Formula	Space group	Case	Method	Remark	Result
amorphous Al2O3 with 7.2 F per nm²	-	C atom (bonded to H, 2 C and N; one of 2 alike) of intact adsorbed SiH3(NiPr2), coverage 0.90 per nm²	r²SCAN on r²SCAN+rVV10 geometries	one small patch, and a learned potential made the glass; the surface is metastable, as it has a lower form; a bond of the surface opens	ground-state Bader charge of C 0.28 e; Q_Bader of C (final state, incl. core-hole charge) -0.74 e; ΔN_Bader of the adsorbate (core-hole state minus ground state, overestimates charge transfer) 0.09; range of initial-state C 1s core-level shifts among like atoms (max − min) 0.25 eV
CH2C(C)OH* → CHC(C)OH* + H* on Ir(211)	-	-	rev-vdW-DF2	-	carbon-hydrogen distance in the activated complex (bond being broken) 1.41 Å; abs(ν_imag) at the TS, rigid slab 649 cm^-1; Bader charge on the adsorbate in the transition state (net) -0.37 e; ZPE(TS) − ZPE(reactant state) -0.08 eV
amorphous Ga2O3	-	H atom (of a hydroxyl; nearest O at 0.980 and 1.76 Å; its O has Ga at 1.89 Å (which has 5 O), Ga at 1.96 Å (5 O)) at interstitial H (charge -1; as a hydroxyl; nearest metals Ga at 2.4 Å, Ga at 2.4 Å, Ga at 2.5 Å, Ga at 2.8 Å and Ga at 3.2 Å)	HSE06 on r²SCAN geometries	such values missed their lab check, which had only other elements; a learned potential made the glass; metals trap two of the electrons, and in HSE06 such forms are almost never as stable as charge +1; includes a lasting rearrangement of the glass	²H C_Q 0.241 MHz; quadrupolar asymmetry parameter η_Q 0.09
Ta	Im-3m	Bi on Ta's site at the 1/2⟨111⟩ edge dislocation, Burgers vector 1/2⟨111⟩, line along ⟨112⟩, glide plane (110), one defect per 8.0 Å of line	r²SCAN on PBEsol geometries	this method missed its lab check	segregation energy to the dislocation, sign chosen so that positive means attraction 0.37 eV
pair of neutral Co and Mo atoms in vacuum	-	lowest-energy state found, separate α and β spatial orbitals	scalar-relativistic LDA	unlike r2SCAN's	twice the total spin projection (2S_z) at 0.6 Å 3
HfZrO4	Pc	Cu on Hf's site, polar orthorhombic phase, Hf and Zr in alternate (001) planes, charge 0, spin 3/2, about C1 symmetry, nucleus: O with 1 Cu at 2.03 Å, 1 Hf at 2.36 Å and 1 Zr at 2.37 Å, 2.03 Å from the atom with the most spin	r²SCAN on HSE06 geometries	a lower, rearranged state exists; in a test radical the isotropic part was over 25% off the all-electron value	a_iso(¹⁷O) -47.9 MHz; ¹⁷O anisotropic hfi parameter (A∥ − a)/2 -37.0 MHz
bare Mo(110)	-	MoOF4 adsorbed on a full inhibitor layer of (dimethylamino)trimethylsilane (bound by SiMe3(NMe2) → SiC5H14N* + ½ H2; 2.0 per nm²), less one molecule per cell,, 1.54 nm² cell, gas at 10 Pa	transition-state theory on rev-vdW-DF2//r²SCAN+rVV10	not checked against measurements; its electronic state is in doubt; with estimated vibrations	log10(θ) at adsorption-desorption equilibrium for the intact molecule, 400 °C, reactions ignored 0.0
(101)-oriented α-cristobalite SiO2 with 4.9 single surface silanol groups per square nanometer	-	etch step (*O)3TiF + HF(g) → (*O)2TiF2···*OH (HF adding across the Ti-O back bond; Ti in place of the reacting Si atom), simulation box with 1.63 nm² in-plane area	r²SCAN+rVV10	charges from the smooth valence density	Bader charge of the reacting Ti atom at the transition state 2.35 e; Bader charge of the reacting O atom at the transition state -1.45 e; Bader charge of the reacting F atom at the transition state -0.74 e; Bader charge of the reacting H atom at the transition state 0.71 e
β-silicon nitride	-	Fe interstitial defect, total magnetization (μB): 3 for q = -1, 2 for q = -2, metastable minimum for q = -2	HISS + one-dimensional multiphonon theory with HSE06 coupling	a real capture probably passes through an excited state; such values missed their lab check badly, and real capture can be far faster	direct MPE electron capture cross section at 300 K (initial charge -1) 1.1e-17 cm²
gaseous SiCl3(Me-amd)⁻	-	doublet, anion of: trichloro(N,N'-dimethylacetamidinato)silane	ωB97X-D3(BJ)	-	maximum Hirshfeld spin population on a single Cl atom 0.02; Hirshfeld spin population on the N,N'-dimethylacetamidinato ligand 0.91
SiH4/Si(100)-p(2×2), clean surface with buckled dimers	-	molecular adsorbate, areal density 0.85 nm⁻²	RPA+rSE@PBEsol//r²SCAN+rVV10	not checked against measurements; at best metastable, as a reacted form is lower in r2SCAN+rVV10	E_ads (negative for stable adsorption) -0.33 eV
the gas-phase ion-pair formation e⁻ + POCl → PO⁺ + Cl⁻ + e⁻	-	-	PBE0-D3(BJ)//ωB97X-D3(BJ)	not checked against measurements	thermochemical threshold E_th(0 K) 8.88 eV